First-principles data

bare C54-TiSi2(001), surface Ti atom (bonded to 7 Si, and to N and Ti of the adsorbate; 0.2 Å above the adsorbate-free surface's top heavy atom) beside reacted Ti(NEtMe)4 (split into C9H24N3Ti (on Si and Ti) and C3H8N (on Ti)), coverage 0.64 per nm²
functional: r²SCAN on r²SCAN+rVV10 geometries
remark: the thin slab distorts; the surface is metastable, as it has a lower form; other products may be lower
initial-state Bader charge of Ti (no core hole): 1.44 e
Bader charge on core-ionised Ti, counting the hole's positive charge: 1.03 e

AlTiN₂ (I4₁/amd), substitutional niobium on the aluminum site (Nb(Al)), chemically ordered alloy
functional: DFT (r2SCAN)
remark: not checked against measurements
solution energy of Nb relative to bulk Nb and bulk Al: -0.12 eV

gallium zinc oxide (amorphous, 1 Ga per 2 Zn), O atom (bonded to 1 Ga and 2 Zn at 1.84 to 2.12 Å), defect-free, melt-quenched sample 4
functional: LAK on r²SCAN geometries
remark: such values missed their lab check; a learned potential made the glass
¹⁷O NMR quadrupolar coupling parameter C_Q: 3.04 MHz

o-HfO₂ (Pca2₁), complex formed by substitutional tantalum on the hafnium site and substitutional aluminum on the hafnium site (Ta(Hf)–Al(Hf)), charge +1, spin 1/2, about C1 symmetry, nucleus: Ta with 7 O at 1.93 to 2.26 Å, part of the defect, 4.19 Å from the atom with the most spin
functional: PBEsol on HSE06 geometries
remark: the electron may be partly the host's own
Voronoi spin population of the atom: 0.000 electrons

the reaction Ni(tmeda)Cl2* → Ni(CH3N(CH2)CH2CH2N(CH3)CH3)Cl2* + H* on Ni/Si-terminated NiSi(111) precovered with 5.2 Cl per nm², 1.54 nm² cell, tmeda: tetramethylethylenediamine
functional: harmonic transition-state theory on r²SCAN+rVV10//rev-vdW-DF2
remark: the same calculation in rev-vdW-DF2 missed its lab check on clean surfaces' barriers; the layer rearranges into a higher form than its reference, and a lower one may exist; the search may have missed a lower arrangement of the layer; may be too fast, as any rise to the separated fragments isn't counted; may be bound too weakly, as this method favours another spin
log₁₀ of the forward rate constant kf (s⁻¹) at 200 °C: -8.2
log₁₀ of the forward rate constant kf (s⁻¹) at 300 °C: -4.6
log₁₀ of the forward rate constant kf (s⁻¹) at 400 °C: -2.1
log₁₀ of the reaction probability per gas-surface collision at 300 °C, without blocking by the layer: -15.3

β-Si₃N₄ (0001) surface with NH₂ and NH densities of 6.0 and 6.0 nm⁻², respectively, reaction N-H* + Fe(iPr-amd)2 → N-Fe(iPr-amd)* + HiPr-amd (first ligand exchange; iPr-amd = N,N'-diisopropylacetamidinato), A = 1.50 nm² per surface cell
functional: r²SCAN+rVV10
product-state bond length of the newly formed Fe–N bond: 1.97 Å

a Si dangling bond (backed by three C) near the interface of SiO2 on the polar faces of 4H-SiC (model 3), 0.6 Å into the 4H-SiC from interface 1, the Si face, (0001), of 4H-SiC against SiO2, total charge 0, reaction: Si• + HF → Si-F + H
functional: r²SCAN + transition-state theory with a kT/h prefactor
remark: one path at one site in one model; the released atom ends up bonded, not free; not checked against measurements
log10(kf/s⁻¹) with zero-point energy correction at 125 °C: 2.0
log10(kf/s⁻¹) with zero-point energy correction at 400 °C: 6.7
log10(k_rev/s⁻¹) with zero-point energy correction at 125 °C: -32.9
log10(k_rev/s⁻¹) with zero-point energy correction at 400 °C: -14.0

monoclinic ZrO₂, complex formed by substitutional germanium on the zirconium site and substitutional carbon on the oxygen site (Ge(Zr)–C(O)), charge -1, spin 1/2, on the O site with 4 Zr at a mean 2.21 Å, about C1 symmetry, nucleus: Zr with 6 O at 2.02 to 2.34 Å and 1 C at 2.32 Å, 2.32 Å from the atom with the most spin
functional: r²SCAN on HSE06 geometries
remark: this charge is never the stable one
quadrupole interaction constant eQV_zz/h for zirconium-91: -34.9 MHz
Voronoi spin population of the atom: 0.017 electrons

F GB diffusion in fcc Al (along the Σ3(112)[1-10] STGB)
functional: RPBE
remark: the same calculation in r2SCAN missed its lab check
substitutional F energy relative to the most stable F site there: 0.00 eV
E(F_Al + V_Al pair) − E(most stable F state there): 0.24 eV
energy of F in the interstitial position above its ground-state configuration there: 0.06 eV

gas-phase oxidative addition of GeH₄ to Pt(CH₃)₂(CO) to form PtH(GeH₃)(CH₃)₂(CO)
functional: ωB97M-V//ωB97X-D3(BJ)
remark: this method missed its lab check on transition metals' reaction enthalpies; a species has a lower, rearranged form; the bond is only partly broken in the product
ΔH of reaction at 298 K: -75.1 kJ mol⁻¹
molar Gibbs energy change on reaction at 100 °C and a pressure of 1 bar: -21.9 kJ mol⁻¹
molar Gibbs energy change on reaction at 200 °C and a pressure of 1 bar: -7.2 kJ mol⁻¹
molar Gibbs energy change on reaction at 300 °C and a pressure of 1 bar: 7.3 kJ mol⁻¹
molar Gibbs energy change on reaction at 400 °C and a pressure of 1 bar: 21.7 kJ mol⁻¹

polar o-HfO₂ co-doped on the cation sublattice with Ca (6.25%) and Ta (12.5%), stress-free, one Hf₂₆Ta₄Ca₂O₆₄ SQS, homogeneous ferroelectric reversal, oxygen shifting across the cation planes via the Pbcm phase
functional: r²SCAN+rVV10
mean anion–cation relative displacement: 0.696 Å
effective charge per anion over the polarization reversal path: -2.04 e

gaseous GaMe3(C2H4), name: (ethylene)trimethylgallium
functional: G0W0@ωB97X-D3(BJ)//ωB97X-D3(BJ)
remark: not checked against measurements
ionisation energy of occupied level 2, counted from the highest, degenerate levels grouped: 10.8 eV
ionisation energy of occupied level 3, counted from the highest, degenerate levels grouped: 13.3 eV
ionisation energy of occupied level 4, counted from the highest, degenerate levels grouped: 13.7 eV
ionisation energy of occupied level 5, counted from the highest, degenerate levels grouped: 15.5 eV
ionisation energy of occupied level 6, counted from the highest, degenerate levels grouped: 16.9 eV
ionisation energy of occupied level 7, counted from the highest, degenerate levels grouped: 20.1 eV

Zn₃MgSe₄ (P-43m), substitutional iridium on the zinc site (Ir(Zn)), chemically ordered alloy
functional: hybrid DFT (HSE06)
shortest Ir–Se separation, defect charge -1: 2.43 Å
distance of the Ir atom from the lattice site, charge -1: 0.39 Å

α-cristobalite SiO₂(101) with a single-silanol density of 4.9 nm⁻², band of the skeletal bend at CH bonded to two C and Hf (the lower in wavenumber of 2 such; 2 modes per cell) at the reacting site before the step O-Hf(C5H5)(OH)2* + H2O → O-Hf(OH)3* + CpH (earlier: HfCp(NMe2)3 binds at O-H and loses NMe2 as HNMe2, then H2O replaces the grafted group's NMe2 with OH, releasing HNMe2 (twice)), in-plane cell area of 1.6 nm²
functional: DFT (PBEsol)
remark: not checked against measurements
infrared intensity per cell for polarization perpendicular to the surface: 0.5 km/mol

ZnMgSe₂ (P-4m2), substitutional barium on the zinc site (Ba(Zn)), chemically ordered alloy
functional: r²SCAN+rVV10
N_unpaired (q = +1): 1
N_unpaired (q = 0): 0.0

indium zinc oxide (amorphous, 2 In per 1 Zn), O atom (bonded to 3 In; 2.74 Å from the defect) at interstitial H (charge +1; as a hydroxyl; nearest metals In at 2.6 Å, In at 2.6 Å, In at 2.6 Å, In at 2.7 Å and Zn at 2.8 Å)
functional: HSE06 on r²SCAN geometries
remark: such values missed their lab check; a learned potential made the glass; includes a lasting rearrangement of the glass
¹⁷O NMR quadrupolar coupling parameter C_Q: 5.20 MHz

Ge(111) covered by 1 ML H (one per top Ge atom), etch step (*Ge)2GeI2 + I2(g) → (*Ge)GeI3 + *GeI (I2 breaking the Ge-Ge back bond; once the site has reacted with 1 HI), surface area of 1.25 nm² per cell
functional: rev-vdW-DF2//r²SCAN+rVV10
remark: not checked against measurements
binding energy of the reactant on the surface before reaction (negative if bound): -0.62 eV

AlPt (P2₁3), unsupported (110) film with a thickness of 3.1 nm, made, thickness 54 atomic layers, aluminum outermost on each face, cut 0.65 Å above the subsurface Al/Pt layer, 300 K, current flow in the [001] direction, resolved by atomic-sphere projection
functional: DFT (r2SCAN)
fraction of the ballistic conductance carried by layer 43 from the top (Al): 0.3 %
relative contribution of atomic layer 44 from the top (aluminum and platinum) to the ballistic conductance: 2.3 %
fraction of the ballistic conductance carried by layer 45 from the top (Pt): 2.5 %
fraction of the ballistic conductance carried by layer 46 from the top (Pt): 2.6 %
relative contribution of atomic layer 47 from the top (aluminum and platinum) to the ballistic conductance: 2.6 %
fraction of the ballistic conductance carried by layer 48 from the top (Al): 0.4 %

α-Al₂O₃ (R-3c), ruthenium interstitial (Ruᵢ), charge 0, spin 1, about S6 symmetry, nucleus: Ru with 2 Al at 2.20 Å and 6 O at 2.22 Å, part of the defect and with the most spin
functional: DD-PBE0 on HSE06 geometries
remark: transition-metal guests' couplings missed their lab check; the ground state is unsure; the orbital term is left out, and may be large
¹⁰¹Ru Fermi-contact hyperfine parameter: 131 MHz
b(¹⁰¹Ru) [A∥ = a + 2b]: 5.67 MHz

zinc-blende ZnS(110), with one H2S for each top Zn, a third of them split into SH and H, band of the bend of SH bonded to Hf and Zn (the highest in wavenumber of 4 such; one mode per cell) at the reacting site after the step S-H* + HfCl4 → S-HfCl3* + HCl, 1.2 nm² cell
functional: DFT (PBEsol)
remark: not checked against measurements; the product may have lower forms; rough, from few k-points
IIR per cell (in-plane, x + y): 23 km/mol

diamond (C), complex formed by nitrogen on a lattice site and nitrogen on a lattice site (N(C)–N(C)), charge +1, spin 1/2, about D3d symmetry, nucleus: C with 4 C at 1.53 to 1.54 Å, 2.37 Å from the atom with the most spin, mean of 6 alike
functional: r²SCAN on HSE06 geometries
Voronoi spin population of the atom: 0.016 electrons

reaction Ir(hfac)(CO)2* → Ir(CO)2* + hfac* on Ir(111) precovered with 7.4 Si per nm², 1.61 nm² cell, hfac: hexafluoroacetylacetonate
functional: r²SCAN+rVV10//rev-vdW-DF2
remark: the same calculation in rev-vdW-DF2 missed its lab check on clean surfaces' barriers; only an estimate, as no saddle converged; the clean surface's value is doubtful
ETS(covered) − ETS(clean), both relative to the gas phase: -0.20 eV

GeSe₂ with an amorphous structure, one Xe atom, static geometry at the minimum-energy site of one simulation cell, centre 3.58 Å from the closest atom of the guest-free glass, closest contact Xe···Se = 3.75 Å
functional: r²SCAN+rVV10
remark: a learned potential made the glass
Bader topological charge of Xe: 0.00 e
largest shift in position of a host atom: 0.19 Å
strain energy of the glass network: 0.03 eV

amorphous oxide with a metal composition of In:Ga:Zn = 5:1:3, In atom (bonded to 5 O; 3.36 Å from the defect) at an O vacancy with one H 2.5 Å away (charge -1; as H on metal; the missing O was bonded to 3 In and 1 Zn; the metals nearest to the vacant site are In at 1.6 Å, In at 1.8 Å, Zn at 2.7 Å, In at 2.7 Å and In at 3.3 Å)
functional: DFT (r2SCAN)
remark: not checked against measurements; a learned potential made the glass; metals trap two of the electrons, and in HSE06 such forms are almost never as stable as charge +1; without the cell's charged background, about 0.2 eV higher per unit of positive charge; with the core hole its sign may differ
In 1s binding energy shift without final-state effects, relative to the In average in the defect-free film: -0.08 eV
In 1s binding energy shift without final-state effects, relative to the same atom in the absence of the defect: 0.03 eV